crystal & space group & case & functional & remark & result \\
\hline
ordered In$_{0.5}$Al$_{0.5}$P & P$\bar{4}$m2, tetragonal & gold atom occupying an indium lattice site & r²SCAN & this charge state isn't settled & QTAIM charge of the Au atom with the defect in the 0 charge state -0.12 e \\
WO$_3$ (tungsten(VI) oxide) & P2$_1$/c, monoclinic & gold atom occupying a tungsten lattice site & r²SCAN & this charge state isn't settled & QTAIM charge of the Au atom with the defect in the +1 charge state 1.43 e \\